Simulation summary

ωB97M-V//r2SCAN+rVV10 gives the reaction APTES → C9H22NO3Si* + H* (by N-H scission, opening one of the surface's Si-O bonds; APTES = (3-aminopropyl)triethoxysilane) on a-SiO<sub>2</sub> (4.1 OH/nm²) (lateral cell area: 1.45 nm²) (remark: not checked against measurements; one patch of a glass that a learned potential made; the slab has a lower form) a ΔE, separated reactants → adsorbed products of -1.44 eV.
r2SCAN+rVV10//rev-vdW-DF2 gives the reaction TiCl4* + SiI3* → TiCl3* + SiClI3* on Si-terminated TiSi(210) (axes b < c < a) (remark: this method puts whole depositions too far uphill; an adsorbate has partly split) a ΔE<sub>rxn</sub> (species adsorbed separately) of 0.41 eV.
optB88-vdW//rev-vdW-DF2 predicts that the loss of one F atom from adsorbed SiF<sub>4</sub> to the Co/Si-terminated CoSi(100) surface, leaving SiF<sub>3</sub>* and F* (remark: not checked against measurements) has a ΔE<sub>rxn</sub> (species adsorbed separately) of -0.64 eV.
rev-vdW-DF2//r2SCAN+rVV10 gives the etch step *Al + *NH2 + HCl(g) → *Al-Cl + NH3(g) (HCl turning NH2 into NH3) on AlN(0001) with 0.75 ML NH<sub>2</sub> and 0.25 ML NH<sub>3</sub> on the top-layer Al sites (periodic slab with a lateral area of 1.00 nm²) (remark: not checked against measurements; the polar slab has an unscreened field) a net energy change from separated reactants to separated products at the best site located of -1.05 eV and a reaction energy before product desorption (relative to isolated reactants) of -0.98 eV.
rev-vdW-DF2//r2SCAN+rVV10 gives the reaction O-H* + Mo(NMe2)4 → O-Mo(NMe2)3* + HNMe2 (Mo(NMe2)4 = tetrakis(dimethylamido)molybdenum) on (0001) surface of β-Si<sub>3</sub>N<sub>4</sub> with 6.0 OH and 6.0 NH groups per square nanometre (lateral cell area: 1.50 nm²) (remark: not checked against measurements; the slab has a lower form) a ΔE<sub>rxn</sub> (separated reactants → separated products) of -0.85 eV.
r2SCAN+rVV10//rev-vdW-DF2 gives the loss of one O atom from adsorbed HCHO to the N/Ti-terminated TiN(100) surface, leaving CH<sub>2</sub>* and O* (remark: not checked against measurements) a ΔE<sub>rxn</sub> (species adsorbed separately) of 0.23 eV.
RPBE//r2SCAN+rVV10 predicts that the reaction H* + H* → H2(g) (recombinative desorption) at neighbouring atoms of two dimers in one row (Si-H and Sn-H) on Si(001)-2x1:H (2.36 nm² slab cell) (remark: not checked against measurements) has a reaction energy to the separated products of 1.23 eV, an energy change of reaction up to the adsorbed products of 1.25 eV and an E<sub>des</sub> of the gaseous product of -0.02 eV.
r2SCAN+rVV10 predicts that the reaction Ru(EtCp)2 → C14H17Ru* + H* (by C-H scission; Ru(EtCp)2 = bis(ethylcyclopentadienyl)ruthenium) at a full inhibitor layer of 1,2-ethanedithiol (bound by ethanedithiol → C2H5S2* + ½ H2; 3.2 per nm²) on bare (0001) face of ruthenium (lateral cell area: 1.57 nm²) (remark: not checked against measurements; other bonds change too; the inhibitors move aside, over an unknown barrier) has a ΔE, separated reactants → adsorbed products of 0.15 eV.
RPBE//rev-vdW-DF2 gives the reaction CH3C* → CH3* + C* on Si-terminated Mo5Si3(110) (remark: not checked against measurements) a ΔE<sub>rxn</sub> (species adsorbed separately) of 0.99 eV.
RPBE//r2SCAN+rVV10 gives the ligand transfer O* + SF4 → O-SF3* + F*, which hands F to a top Co atom (originally bonded to 5 O) on bare CoO(100) (1.42 nm² cell) (remark: not checked against measurements) a ΔE<sub>rxn</sub> (separated reactants → product) of -0.32 eV and a reaction energy relative to the separated reactants, at the most favorable site found of -0.66 eV.
RPBE//r2SCAN+rVV10 predicts that the reaction Cl* + SiMe3* → SiMe3Cl (ligand's removal by a reducing agent's fragment; following SiMe3Cl → SiMe3* + Cl*; the grafted Si is bonded to three Mo of the surface) on bare Mo(110) (1.12 nm² cell) (remark: not checked against measurements) has a reaction energy to the separated products of 0.82 eV, an energy change of reaction up to the adsorbed products of 1.15 eV and an E<sub>des</sub> of the gaseous product of -0.32 eV.
RPBE//rev-vdW-DF2 predicts that *N<sub>2</sub>H<sub>4</sub> → *NH<sub>2</sub>NH + *H on Ir(111) predosed with fluorine to 7.8 atoms nm⁻² (simulation cell of 1.03 nm² in the surface plane) (remark: not checked against measurements) has a ΔE<sub>rxn</sub> (species adsorbed separately) of 0.61 eV.
rev-vdW-DF2//r2SCAN+rVV10 gives the reaction O-H* + HfCl4 → O-HfCl3* + HCl at a full inhibitor layer of 3-hexyne (bound by hexyne + H* → C6H11*; 2.7 per nm²), less one molecule per cell, on amorphous MoO<sub>3</sub> with 4.1 × 10¹⁴ OH/cm² (model of Mo native oxide) (lateral cell area: 1.46 nm²) (remark: not checked against measurements; a surface atom is drawn up, over an unknown barrier; one patch of a glass that a learned potential made) a ΔE<sub>rxn</sub> (separated reactants → separated products) of 0.07 eV.
r2SCAN+rVV10//rev-vdW-DF2 predicts that the reaction Al(CH2CHCH2)(N(CH3)2)* → Al(CH2CHCH2)* + N(CH3)2* on Al/Ni-terminated NiAl(110) (remark: this method puts whole depositions too far uphill) has a ΔE<sub>rxn</sub> (species adsorbed separately) of 0.84 eV.
HSE06-D3(BJ)//r2SCAN+rVV10 with a ωB97M-V cluster correction predicts that the etch step (*Si)SiBr3 → *SiBr + SiBr2(g) (SiBr2 leaving; once the site has reacted with 2 HBr) on H-Si(100) surface (2×1, 1 H on each dimer atom) (periodic slab with a lateral area of 1.18 nm²) (remark: r2SCAN+rVV10 missed its lab check on desorption; may include the relief of strain in an etched pit) has a reaction energy to separated products of 1.68 eV and a desorption energy of the gas-phase product of 0.55 eV.
RPBE//rev-vdW-DF2 gives CH<sub>3</sub>NH* → CH<sub>3</sub>* + NH* on the Ni/Si-terminated NiSi(010) surface (b < a < c) (remark: not checked against measurements) a ΔE<sub>rxn</sub> (species adsorbed separately) of -0.81 eV.